Simulation summary

Task: estimate the DFT-r2SCAN result for Cr2Pu5S12 in #12.
Answer: average QTAIM charge of Cr 1.42 e, average QTAIM charge of Pu 1.95 e and average QTAIM charge of S -1.05 e

Task: estimate the DFT-r2SCAN result for Zr3Co4Ga2 in #12.
Answer: average QTAIM charge of Zr 1.45 e, average QTAIM charge of Co -0.93 e and average QTAIM charge of Ga -0.31 e

Task: estimate the DFT-r2SCAN result for Sc3Hf2TiN6 in #12.
Answer: average QTAIM charge of Sc 1.79 e, average QTAIM charge of Hf 2.21 e, average QTAIM charge of Ti 1.80 e and average QTAIM charge of N -1.93 e

Task: estimate the DFT-r2SCAN result for Nd2CdGe2 in #127.
Answer: average QTAIM charge of Nd 1.40 e, average QTAIM charge of Cd -0.37 e and average QTAIM charge of Ge -1.21 e

Q: What does DFT-r2SCAN give for Rb2PbCdF6 in #225?
A: The average QTAIM charge of Rb is 0.92 e, the average QTAIM charge of Pb is 1.59 e, the average QTAIM charge of Cd is 1.48 e and the average QTAIM charge of F is -0.82 e.

Q: What does DFT-r2SCAN give for LaPt2Ga2 in #129?
A: The average QTAIM charge of La is 1.68 e, the average QTAIM charge of Pt is -1.28 e and the average QTAIM charge of Ga is 0.44 e.

Task: estimate the DFT-r2SCAN result for Hf2GeSb3 in P-4m2.
Answer: average QTAIM charge of Hf 1.50 e, average QTAIM charge of Ge -0.61 e and average QTAIM charge of Sb -0.80 e

Q: What does r2SCAN+U give for Ni5ZrO4(BO3)2 in #26?
A: The average QTAIM charge of Ni is 1.33 e, the average QTAIM charge of Zr is 2.66 e, the average QTAIM charge of B is 2.41 e and the average QTAIM charge of O is -1.41 e.

Task: estimate the DFT-r2SCAN result for Hf2Ni21B6 in Fm-3m.
Answer: average QTAIM charge of Hf 1.70 e, average QTAIM charge of Ni -0.08 e and average QTAIM charge of B -0.29 e

Task: estimate the r2SCAN+rVV10 result for Tl2PbZnBr6 in #1.
Answer: average QTAIM charge of Tl 0.71 e, average QTAIM charge of Pb 1.17 e, average QTAIM charge of Zn 1.02 e and average QTAIM charge of Br -0.60 e

Q: What does DFT-r2SCAN give for SrCu2SiSe4 in #23?
A: The average QTAIM charge of Sr is 1.56 e, the average QTAIM charge of Cu is 0.35 e, the average QTAIM charge of Si is 2.19 e and the average QTAIM charge of Se is -1.11 e.

Task: estimate the DFT-r2SCAN result for Cs3AlF6 in #148.
Answer: average QTAIM charge of Cs 0.92 e, average QTAIM charge of Al 2.63 e and average QTAIM charge of F -0.90 e

Q: What does DFT-r2SCAN give for ScTiBe2Si2 in #164?
A: The average QTAIM charge of Sc is 1.52 e, the average QTAIM charge of Ti is 1.35 e, the average QTAIM charge of Be is 1.28 e and the average QTAIM charge of Si is -2.71 e.

Q: What does DFT-r2SCAN give for beta-Li3AlF6?
A: The average QTAIM charge of Li is 0.92 e, the average QTAIM charge of Al is 2.64 e and the average QTAIM charge of F is -0.90 e.

Task: estimate the DFT-r2SCAN result for Pd6CuTe in #12.
Answer: average QTAIM charge of Pd -0.11 e, average QTAIM charge of Cu 0.28 e and average QTAIM charge of Te 0.40 e

Q: What does DFT-r2SCAN give for Ce3Si2S8Cl in C2/c?
A: The average QTAIM charge of Ce is 1.97 e, the average QTAIM charge of Si is 2.73 e, the average QTAIM charge of S is -1.33 e and the average QTAIM charge of Cl is -0.75 e.

Q: What does r2SCAN+rVV10 give for Tl5Nb2S4Br9 in #71?
A: The average QTAIM charge of Tl is 0.70 e, the average QTAIM charge of Nb is 1.77 e, the average QTAIM charge of S is -0.39 e and the average QTAIM charge of Br is -0.61 e.

Q: What does r2SCAN+rVV10 give for NaAgMg2Br6 in #15?
A: The average QTAIM charge of Na is 0.88 e, the average QTAIM charge of Ag is 0.55 e, the average QTAIM charge of Mg is 1.69 e and the average QTAIM charge of Br is -0.80 e.

Q: What does r2SCAN+rVV10 give for C15H11CuN11 in #2?
A: The average QTAIM charge of Cu is 1.14 e, the average QTAIM charge of C is 0.36 e, the average QTAIM charge of N is -0.69 e and the average QTAIM charge of H is 0.10 e.

Task: estimate the DFT-r2SCAN result for Ca2Pt3AgSi4 in #115.
Answer: average QTAIM charge of Ca 1.43 e, average QTAIM charge of Pt -1.82 e, average QTAIM charge of Ag -0.34 e and average QTAIM charge of Si 0.74 e

Task: estimate the DFT-r2SCAN result for ZnGa3Al4 in Imm2.
Answer: average QTAIM charge of Zn -0.69 e, average QTAIM charge of Ga -0.61 e and average QTAIM charge of Al 0.63 e

Q: What does r2SCAN+U give for CrRhGeO6 in #102?
A: The average QTAIM charge of Cr is 2.06 e, the average QTAIM charge of Rh is 1.76 e, the average QTAIM charge of Ge is 2.56 e and the average QTAIM charge of O is -1.06 e.

Task: estimate the DFT-r2SCAN result for Ni8SiB2 in C2/m.
Answer: average QTAIM charge of Ni 0.00 e, average QTAIM charge of Si 0.49 e and average QTAIM charge of B -0.24 e

Q: What does DFT-r2SCAN give for PuSeF in #11?
A: The average QTAIM charge of Pu is 1.99 e, the average QTAIM charge of Se is -1.19 e and the average QTAIM charge of F is -0.80 e.